{"compound": "titanium vanadium germanide (TiVGe2)", "space_group": "Pmmm", "method": "r²SCAN", "average DOS within approximately ±0.2 eV of the Fermi level [states/eV per atom]": 0.654, "average Fermi velocity [10⁵ m/s]": 3.963}
{"compound": "gold bismuth telluride (AuBiTe2)", "space_group": "P3m1", "method": "r²SCAN", "average DOS within approximately ±0.2 eV of the Fermi level [states/eV per atom]": 0.227, "average Fermi velocity [10⁵ m/s]": 3.197}
{"compound": "NbSnS3Se", "space_group": "P3m1", "method": "DFT-LDA", "average DOS within approximately ±0.2 eV of the Fermi level [states/eV per atom]": 0.367}
{"compound": "CaCuO2", "space_group": "P4/mmm", "system": "-4.5% biaxial strain in the (100) plane", "method": "PBEsol+D3(BJ)", "average DOS within approximately ±0.2 eV of the Fermi level [states/eV per atom]": 0.177, "average Fermi velocity [10⁵ m/s]": 6.534, "strain energy per atom [meV per atom]": 45.99}
{"compound": "lutetium gold germanide (LuAuGe)", "space_group": "P63mc", "system": "+1% uniaxial strain along [0001]", "method": "optB88-vdW", "remark": "doubtful", "average DOS within approximately ±0.2 eV of the Fermi level [states/eV per atom]": 0.151}
{"compound": "W (tungsten)", "method": "LAK", "average DOS within approximately ±0.2 eV of the Fermi level [states/eV per atom]": 0.345, "average Fermi velocity [10⁵ m/s]": 8.519}
{"compound": "lithium lead silicide (Li2PbSi)", "space_group": "P63/mmc", "system": "at 1 GPa", "method": "PW91", "remark": "doubtful", "average DOS within approximately ±0.2 eV of the Fermi level [states/eV per atom]": 0.357}
{"compound": "TiGeSi", "space_group": "C2/c", "method": "vdW-DF-C09", "average DOS within approximately ±0.2 eV of the Fermi level [states/eV per atom]": 0.371}
{"compound": "molybdenum rhenium telluride (MoReTe4)", "system": "2D sheet", "method": "GGA-PBEsol", "average DOS within approximately ±0.2 eV of the Fermi level [states/eV per atom]": 0.359}
{"compound": "YC2 (yttrium dicarbide)", "space_group": "P6/mmm", "method": "GGA-PBEsol", "average DOS within approximately ±0.2 eV of the Fermi level [states/eV per atom]": 0.400, "average Fermi velocity [10⁵ m/s]": 6.486, "GH [GPa]": 122.4, "Hill Young's modulus EH [GPa]": 308.6, "elastic stiffness coefficient c11 [GPa]": 314.4, "elastic stiffness coefficient c12 [GPa]": 137.9}
{"compound": "Sr2HfMnO6", "space_group": "P4/mmm", "system": "+1.5% uniaxial strain along [100]", "method": "GGA-PBEsol", "remark": "not the ground state; doubtful", "average DOS within approximately ±0.2 eV of the Fermi level [states/eV per atom]": 0.166, "DOS spin polarization near EF [%]": 89.28}
{"compound": "L12 TaRh3", "method": "GGA-PBEsol", "average DOS within approximately ±0.2 eV of the Fermi level [states/eV per atom]": 0.519, "average Fermi velocity [10⁵ m/s]": 5.383, "direction-averaged ωp [eV]": 5.615, "directionally averaged resistivity–mean free path product [10⁻¹⁶ Ω m²]": 9.741}
{"compound": "MnCo3 intermetallic", "space_group": "P4/mmm", "system": "+2% biaxial strain in the (001) plane", "method": "GGA-PBEsol", "remark": "doubtful", "average DOS within approximately ±0.2 eV of the Fermi level [states/eV per atom]": 1.149}
{"compound": "rock salt cadmium telluride", "space_group": "Fm-3m", "method": "DFT-LDA", "average DOS within approximately ±0.2 eV of the Fermi level [states/eV per atom]": 0.480, "average Fermi velocity [10⁵ m/s]": 5.503}
{"compound": "copper gold oxide (CuAuO2)", "space_group": "R-3m", "method": "SCAN", "average DOS within approximately ±0.2 eV of the Fermi level [states/eV per atom]": 0.433, "average Fermi velocity [10⁵ m/s]": 3.579}
{"compound": "Sb2GaAs3", "space_group": "P3m1", "method": "GGA-PBEsol", "average DOS within approximately ±0.2 eV of the Fermi level [states/eV per atom]": 0.227}
{"compound": "TaMo intermetallic", "space_group": "Cmmm", "system": "+1.6% biaxial strain in the (001) plane, other dimensions held", "method": "optB88-vdW", "average DOS within approximately ±0.2 eV of the Fermi level [states/eV per atom]": 0.737, "average Fermi velocity [10⁵ m/s]": 6.469, "strain energy per atom [meV per atom]": 12.41, "mean biaxial stress (tension positive) [GPa]": 7.150}
{"compound": "tin copper oxide (SnCuO2)", "system": "2D sheet, -1.6% uniaxial strain along a shortest lattice vector", "method": "GGA-PBEsol", "remark": "doubtful", "average DOS within approximately ±0.2 eV of the Fermi level [states/eV per atom]": 0.240}
{"compound": "B2 TiRu", "method": "GGA-PBE", "average DOS within approximately ±0.2 eV of the Fermi level [states/eV per atom]": 0.268, "average Fermi velocity [10⁵ m/s]": 6.561, "GH [GPa]": 109.0, "Hill Young's modulus EH [GPa]": 279.7, "elastic stiffness coefficient c11 [GPa]": 416.2, "elastic stiffness coefficient c12 [GPa]": 115.0}
{"compound": "HfTiMo2", "space_group": "P2/m", "system": "at 1.5 GPa", "method": "BLYP", "average DOS within approximately ±0.2 eV of the Fermi level [states/eV per atom]": 1.113}
{"compound": "PbSiGe2", "space_group": "P3m1", "system": "-0.75% uniaxial strain along [0001]", "method": "r2SCAN+rVV10", "average DOS within approximately ±0.2 eV of the Fermi level [states/eV per atom]": 0.097}
{"compound": "Mo2GeSi3", "space_group": "Amm2", "method": "PW91", "remark": "doubtful", "average DOS within approximately ±0.2 eV of the Fermi level [states/eV per atom]": 0.103}
{"compound": "platinum cobalt silicide (PtCoSi)", "space_group": "F-43m", "method": "r²SCAN", "average DOS within approximately ±0.2 eV of the Fermi level [states/eV per atom]": 0.436, "average Fermi velocity [10⁵ m/s]": 6.665, "GH [GPa]": 83.78, "Hill Young's modulus EH [GPa]": 223.1, "elastic stiffness coefficient c11 [GPa]": 385.7, "elastic stiffness coefficient c12 [GPa]": 138.4}
{"compound": "TaWMo6 intermetallic", "space_group": "Pm", "system": "-1% biaxial strain in the (001) plane", "method": "GGA-PBEsol", "average DOS within approximately ±0.2 eV of the Fermi level [states/eV per atom]": 0.551, "strain energy per atom [meV per atom]": 4.540, "mean biaxial stress (tension positive) [GPa]": -4.471}
{"compound": "titanium vanadium manganese boride (TiVMn2B2)", "space_group": "Fmm2", "system": "+4.5% shear strain between [010] and [100]", "method": "GGA-PBEsol", "average DOS within approximately ±0.2 eV of the Fermi level [states/eV per atom]": 0.848, "DOS spin polarization near EF [%]": 8.80, "largest atomic spin magnetic moment [μ_B]": 0.319, "strain energy per atom [meV per atom]": 14.45, "tangential stress [GPa]": 10.58}
{"compound": "cubic Laves phase ScIr2", "system": "+1.6% biaxial strain in the (110) plane", "method": "PW91", "average DOS within approximately ±0.2 eV of the Fermi level [states/eV per atom]": 0.683}
{"compound": "TaMoCo6", "space_group": "P-6m2", "method": "SCAN", "average DOS within approximately ±0.2 eV of the Fermi level [states/eV per atom]": 0.862}
{"compound": "Nb4CN3", "space_group": "Cmmm", "system": "+4.5% shear strain between [001] and [100]", "method": "r²SCAN", "average DOS within approximately ±0.2 eV of the Fermi level [states/eV per atom]": 0.377, "strain energy per atom [meV per atom]": 15.78, "tangential stress [GPa]": 10.48}
{"compound": "PbSiCSn", "space_group": "Pmm2", "system": "on the lattice of GeSiCSn", "method": "r²SCAN", "average DOS within approximately ±0.2 eV of the Fermi level [states/eV per atom]": 0.230, "average Fermi velocity [10⁵ m/s]": 9.269}
{"compound": "PtPdGeSi", "space_group": "P21/m", "method": "DFT-LDA", "average DOS within approximately ±0.2 eV of the Fermi level [states/eV per atom]": 0.285}
{"compound": "TaNbCN", "space_group": "P63mc", "method": "GGA-PBE", "average DOS within approximately ±0.2 eV of the Fermi level [states/eV per atom]": 0.304}
{"compound": "eta2-AlCu", "space_group": "C2/m", "system": "+2.4% biaxial strain in the (001) plane", "method": "GGA-PBE", "average DOS within approximately ±0.2 eV of the Fermi level [states/eV per atom]": 0.215}